We ran HSE06 hybrid DFT on potassium at the cesium position in cesium strontium fluoride Cs₂SrF₄ (No. 139) (on 1 of 10 sublattice sites) and found that its computed widest band gap in the vicinity of the Fermi level is 7.552 eV and its computed E_gap (HOMO-LUMO) is 7.552 eV.

We ran HSE06 hybrid DFT on arsenic at the antimony position in Ca₂MnSbO₆ (No. 12) (on 1 of 4 sublattice sites) (remark: not the ground state) and found that its computed widest band gap in the vicinity of the Fermi level is 2.411 eV, its computed E_gap (HOMO-LUMO) is 2.411 eV, its net magnetic moment of the simulation cell (spin only) is 16 Bohr magnetons and its largest local magnetic moment (spin contribution) is 3.474 Bohr magnetons.

We ran PBEsol+DMFT on the titanium selenide Ti₃Se (No. 82) and found that its largest persistent d-electron local moment in the paramagnet is 0.179 Bohr magnetons, its instantaneous d-shell moment (maximum over sites) is 1.673 Bohr magnetons and its m*/m_band is 1.204.

We ran r2SCAN meta-GGA on the (100) surface plane of intermetallic BaGa₄ (No. 139) (9.1 Å slab) and found that its average nearest-neighbor distance is 2.806 Å, its extent of the slab's atomic coordinates along the surface normal is 7.201 Å and its minimum interatomic distance is 2.617 Å.

We ran GGA-PBEsol on the (001) surface plane of tantalum tungsten silicide TaW₃Si₈ (No. 12) (4.0 Å slab) and found that its near-Fermi-level density of states (DOS, window half-width ≈ 0.2 eV) is 0.891 states/eV per atom.

When the (112̄0) surface plane of B₄PAs₂Sb (No. 160) (3.4 Å slab) is calculated with HISS+SOC, the ionization potential (IP) is 6.2 eV.

We ran PET-OMAD-S (machine-learned potential) on ordered Ga₁.₅Al₀.₅NP (No. 160) and found that its formation energy per atom is -0.3 eV atom⁻¹.

We ran GGA-PBEsol on the (112̄0) surface plane of intermetallic AuCu₅Sn₆ (No. 148) (10.8 Å slab) and found that its computed energy band gap is 0.0 eV.